Computed values

ωB97M-V/SMD//B3LYP-D4 predicts that the transition state in the aqueous oxidation of the Si-Ge bond of SiH3-GeH3 (a cluster model of SiGe) by H2O2 with HCl (3 further explicit waters, etchant at 1 mol/L, its parts already together, one-step oxidation; at this point: Si-O forms, Ge-O forms, Si-Ge breaks, O-O breaks and 2 H transfers) has a WBI of the Si–Ge bond to the leaving group of 0.81, an IAO net charge q(Si) of the central atom of 0.61 e, a partial charge on the leaving germanium from intrinsic atomic orbital analysis of 0.18 e and a WBI of the forming Si–O bond of 0.35.